Simulation summary

MgZnO$_2$, (11-20)-cut slab, about 8 Å thick ({110} on the underlying cubic axes), with Hg for the outermost Zn / HSE06@PBE / ionization energy 6.27 eV
Pt2Pd2Se4TeS3, sheet / PBE0@PBE (remark: doubtful) / electron affinity 3.71 eV
InGaAlP$_3$ in No. 156, (11-20) facet, 8.0 Å film / LDA / calculated direct gap E$_g$,dir 1.532 eV
Fe$_2$CoPt$_2$Mn$_2$Ni in No. 12 / MACE-MPA-0 (machine-learned potential) / V/N 13.0 Å3/atom